Calculated properties

cubic ZnS, Se on the S site (Se_S) / r2SCAN with HSE06 band edges / only stable charge state q: 0.00 e
wurtzite Zn0.67Mg0.33O doped with Ga (8.33% of cation sites), charge-compensated by cation vacancies (4.17% of cation sites), 0 GPa, one Zn26Mg16Ga4O48 quasirandom supercell, spatially uniform +P to −P switching through P6_3/mmc / r²SCAN (remark: not checked against measurements) / transition-state energy for polarization switching, relative to the initial polar state: 33.2 meV per formula unit / ΔE between final and initial polarization states, E_final − E_initial, with dopants kept on their original sites: 16.6 meV per formula unit
surface-hydroxylated alpha-Al2O3(0001) with bridged OH groups at an areal density of 15.3 nm⁻², ordered monolayer of the aminosilane C10H12F5NSi (O-H* + R-SiMe2(NMe2) → O-SiMe2R* + HNMe2, R = pentafluorophenyl) / rev-vdW-DF2 (remark: not checked against measurements; a small difference, which magnifies errors; at one density or more, includes a rearrangement of the surface) / differential reaction energy per molecule from 2.56 to 3.41 molecules/nm² (negative = favorable): 5.1 eV
TiCl* + H* → Ti* + HCl* over the Si/Ti-terminated Ti5Si3 (0001) surface / RPBE//rev-vdW-DF2 (remark: this method puts whole depositions too far uphill; the program warned about an electronic state) / ΔrE for separately adsorbed species: 3.13 eV
gaseous Cu(acac)(PH3), name: (acetylacetonato)(phosphine)copper / G0W0@ωB97X-D3(BJ)//ωB97X-D3(BJ) (remark: not checked against measurements) / binding energy of occupied level 1 counted down from the HOMO, degenerate levels counted once: 7.8 eV / binding energy of occupied level 2 counted down from the HOMO, degenerate levels counted once: 8.0 eV / binding energy of occupied level 3 counted down from the HOMO, degenerate levels counted once: 8.6 eV / binding energy of occupied level 4 counted down from the HOMO, degenerate levels counted once: 9.1 eV / binding energy of occupied level 5 counted down from the HOMO, degenerate levels counted once: 9.4 eV / binding energy of occupied level 6 counted down from the HOMO, degenerate levels counted once: 10.1 eV
Pt substituting for Ti in amorphous Ti42Si8N50, site-averaged / r²SCAN (remark: not checked against measurements; a learned potential made the glass) / substitution energy relative to bulk Pt and bulk Ti: 2.82 eV
the aqueous cleavage of the Zn-O bond of Zn(OH)(H2O)2-OZn(OH)(H2O)2 (a cluster model of an oxide of In, Ga, Zn or Sn, such as IGZO or ITO) by HF with H3O⁺, 3 further explicit waters, etchant at 1 mol/L, its parts already together, a path on which the metal first binds the new group / PBE0-D3(BJ)/SMD//B3LYP-D4 (remark: this method missed its lab check; the metal has fewer neighbors than in many solids, so may react far more easily than its film; the metal may hold too few waters; ωB97M-V's barriers on metals are below measured ones; forms with a further bridge, which can be much lower, were left out) / free energy of activation ΔG_act (25 °C, max. rise from reactants or any prior minimum): 37.4 kJ mol⁻¹ / base-10 logarithm of the per-bond Eyring rate in s⁻¹ at 25 °C and a pre-associated etchant concentration of 1 mol L⁻¹: 6.2
decomposition of *HCOOH to *HCO and *OH on (CH3)3CN-modified Mo(321) ((CH3)3CN coverage 3.0 nm⁻²), 1.67 nm² surface supercell / rev-vdW-DF2 (remark: this method missed its lab check on clean surfaces' barriers; the layer has a lower arrangement that the search missed; counts from the reactant's rearranged layer; the top may be too high, as its layer is in a higher form than the reactant's; the search may have missed a lower arrangement of the layer; the clean surface's cell may differ in width) / transition-state energy relative to that on the clean surface, both referenced to the gas phase: 0.49 eV
diamond cubic Si (Fd-3m), Au on Si's site next to interstitial C, net spin 0 μB at charge -1 and 1 μB at charge -2 / r²SCAN (remark: the same atoms are lower as another defect; the spin is unsure; may be a broken-symmetry spin state; one charge would lose its carrier to a band; such energies were too low in their lab check) / photon energy of vertical emission on hole capture at charge -2, if radiative: 0.77 eV
InP, P self-interstitial (P_i), charge state +1, Cs symmetry / r²SCAN / average distance between the defect P atom and 2 neighboring P atoms (64-site supercell, single k-point): 2.225 angstrom / total spin magnetic moment: 0 Bohr magnetons
HfO2 (Pca21), Sr on Hf's site next to interstitial H, in its lowest form at each charge / DD-r2SCAN (remark: not checked against measurements) / minimum eigenvalue of the elastic dipole tensor P(q = -1), electron chemical potential at the VBM (positive for a defect that expands the host): 16.3 eV / middle eigenvalue of the elastic dipole tensor, charge state -1, EF at the valence band maximum (positive for lattice expansion): 22.4 eV / P1 in the -1 charge state for EF = Ev (elastic dipole principal values ordered P1 ≥ P2 ≥ P3, positive for dilatation of the crystal): 27.2 eV
uncovered (111) face of CoSi2 with a terminal silicon–cobalt–silicon trilayer, C atom (in CH3; bonded to 3 H, and to Si of the surface) of reacted AlMeCl2 (split into AlCl2 (on Co) and CH3 (on Si)), adsorbed at an areal density of 0.91/nm² / r2SCAN ΔSCF on r2SCAN+rVV10 geometries (remark: not checked against measurements; other products may be lower) / core-level C 1s binding-energy shift (relative to C bonded to 3 H and Al in gaseous AlMeCl2, after adding the adsorbate-free surface's work function): -2.11 eV / initial-state part of the C 1s shift (relative to C bonded to 3 H and Al in gaseous AlMeCl2, after adding the adsorbate-free surface's work function): 0.46 eV / final-state (screening) part of the C 1s shift (relative to C bonded to 3 H and Al in gaseous AlMeCl2, after adding the adsorbate-free surface's work function): -2.57 eV
rhombohedral BaTiO3, Au on the Ti site (Au_Ti) / DD-RSH-CAM (remark: spin-orbit coupling matters here, and is left out; less sure for a partly filled d or f shell) / transition level ε(+/-) measured from the VBM: 1.96 eV / transition level ε(+/-) measured down from the CBM: 3.23 eV / transition level ε(-/2-) measured from the VBM: 2.50 eV / transition level ε(-/2-) measured down from the CBM: 2.70 eV / transition level ε(2-/3-) measured from the VBM: 3.14 eV / transition level ε(2-/3-) measured down from the CBM: 2.05 eV
Co monomer on Ta(110) with a quarter of the first-layer atoms replaced by Zr / r2SCAN+rVV10 (remark: this method missed its lab check on metal adatoms; functionals disagree on its spin; the slab's magnetism may be an artefact; the added element's arrangement is assumed) / adatom binding energy relative to the free atom (negative = bound): -4.789 eV
HfO2 on SiO2/Si(001), O atom (bonded to 3 Hf at 2.05 to 2.08 Å; 1.4 Å from the defect's centre; 2.6 Å into the amorphous HfO2 from the SiO2/HfO2 interface nearest the channel's upper face) at an O vacancy (charge 0; 1.6 Å into the amorphous HfO2 from the SiO2/HfO2 interface nearest the channel's upper face) in a stack / PBEsol ΔSCF on HSE06 geometries (remark: atoms' shifts narrowly missed their lab check; one small model of the interface; atoms move off their sites; the defect has rebonded away from its first site; a final state kept from drawing electrons into an empty level; without the defect, a final state kept from drawing electrons into an empty level) / O 1s BE shift vs. the same atom without the defect: 0.01 eV / O 1s ΔBE, initial-state part (with defect minus without, same atom): 0.03 eV / final-state relaxation contribution to the O 1s BE shift vs. the same atom with no defect: -0.02 eV
AlAs (F-43m), substitutional O on the As site at the As-core 90° Shockley partial, Burgers vector 1/6⟨112⟩, line along ⟨110⟩, glide plane (111), core structure: glide set, with the double-period reconstruction, one defect per 16.1 Å of line / HSE06 on r2SCAN geometries (remark: not checked against measurements) / ground-state charge of the core-segregated defect with EF at the middle of the band gap: -1 e / ground-state charge of the defect in bulk material away from the dislocation, EF at the middle of the band gap: 1 e / ε(+1/0) − E_VBM in the bulk: 1.41 eV / ε(0/-1) − E_VBM in the bulk: 1.45 eV
subsurface S (interstitial) at stepped Ir(211), 1.4 × 10¹⁴ S atoms/cm², most stable position down to a depth of 2.15 Å / RPBE on rescaled rev-vdW-DF2 geometries (remark: the same calculation in rev-vdW-DF2 missed its lab check on pure metals; a host atom moved far off its site) / absorption energy (μ_S = E(H2S) − E(H2), gas-phase references, exothermic negative): 1.95 eV / energy relative to the S adatom: 3.99 eV
amorphous In-Ga oxide (In:Ga = 1:5), Ga atom (bonded to 4 O; to 5 O without the defect; 3.08 Å from the defect) at an O vacancy (charge +2; the missing O was bonded to 3 Ga; nearest metals Ga at 2.1 Å, Ga at 2.4 Å, Ga at 3.0 Å, Ga at 3.1 Å and Ga at 3.6 Å) / r²SCAN (remark: not checked against measurements; a learned potential made the glass; includes a lasting rearrangement of the glass; without the cell's charged background, about 0.2 eV higher per unit of positive charge; with the core hole its sign may differ) / initial-state ΔBE(Ga 1s) vs. the Ga mean in the defect-free film: -0.30 eV / Ga 1s BE shift (initial state only, same atom, defective minus pristine): -0.01 eV
a-SiO2 with 4.1 surface OH sites per nm², band of the N-C stretch of CH3 bonded to N (mixed with the C-C stretch of CH3 bonded to C; the lower in wavenumber of 2 such; one mode per cell) at the reacting site before the step (O)2Hf(NEtMe)2* + H2O → (O)2Hf(NEtMe)(OH)* + HNEtMe (earlier: Hf(NEtMe)4 binds at O-H and loses NEtMe as HNEtMe, then the grafted group loses NEtMe as HNEtMe to another O-H), 1.5 nm² supercell / rev-vdW-DF2 (remark: one small patch, and a learned potential made the glass) / average length of the stretching bonds: 1.460 angstrom
amorphous gallium-zinc oxide (2:1 Ga:Zn), O atom (bonded to 1 Ga and 2 Zn; 2.99 Å from the defect) at an O vacancy holding one H (charge +1; as H on metal; the missing O was bonded to 3 Ga; nearest metals Ga at 1.8 Å, Ga at 1.9 Å, Ga at 2.8 Å, Ga at 3.5 Å and Ga at 3.7 Å) / LAK on r2SCAN geometries (remark: such values missed their lab check; a learned potential made the glass; includes a lasting rearrangement of the glass) / NQCC C_Q for ¹⁷O: -4.01 MHz
amorphous In-Zn oxide (In:Zn = 2:1), O atom (bonded to 4 In; 3.00 Å from the defect) at an O vacancy with one H 2.8 Å away (charge -1; as H on metal; the missing O was bonded to 3 In; the metals nearest to the vacant site are In at 1.4 Å, Zn at 2.0 Å, Zn at 2.4 Å, In at 2.5 Å and Zn at 3.2 Å) / LAK on r2SCAN geometries (remark: such values missed their lab check; a learned potential made the glass; the structure isn't a minimum in HSE06; it may ionize in a larger cell; metals trap two of the electrons, and in HSE06 such forms are almost never as stable as charge +1) / NQCC C_Q for ¹⁷O: -1.94 MHz
monolayer ZrSSe on monolayer PtSe2, S-Zr-Se from the bottom, in the stacking halfway between AbC AbC and AbC BcA, site letters run upward, cations lowercase and anions uppercase, layers constrained to equal in-plane lattice constants / LDA (remark: not checked against measurements) / ΔE relative to AbC AbC stacking: 38.41 meV per unit cell / van der Waals gap (distance between facing atomic planes): 2.923 angstrom / potential step ΔV (upper minus lower vacuum): -151.6 mV
isolated Co adatom at the A-type step (square microfacet) of Zn(0001) / GGA-PBEsol (remark: the same calculation in r2SCAN+rVV10 missed its lab check on metal adatoms; the adatom is metastable, as it's lower once it enters or rearranges the surface) / adsorption energy at the step foot, relative to the free atom (negative = bound): -4.136 eV
amorphous Ta2O5, one Ne atom / r2SCAN on r2SCAN+rVV10 geometries (remark: not checked against measurements; a learned potential made the glass; in some cells the top is approximate, as no saddle converged, or the barrier is only a lower bound for its path) / activation energy for permeation, from the gas phase to the top of the easiest path through the glass (median of 5 cells): 1.48 eV / overall diffusion barrier along the optimal minimum-energy path (MEP) through the glass, referenced to the lowest-energy site (5-cell median): 1.46 eV